- 2H-MoSe2 (P63/mmc) with Cl on 1% of the Se sites (3.2×10²⁰ cm⁻³), bulk layered crystal, periodic array of neutral dopants, at the undoped r2SCAN+rVV10 lattice, site symmetry 3m, no spin-orbit coupling: LAK on r²SCAN+rVV10 geometries (remark: not checked against measurements; another form is close in energy, and other methods may prefer it; its carriers are neither clearly free nor bound) proportion of the CBM wavefunction residing on Cl 1.3 %, difference in conduction band edge energy between spin channels (minority minus majority) 0.034 eV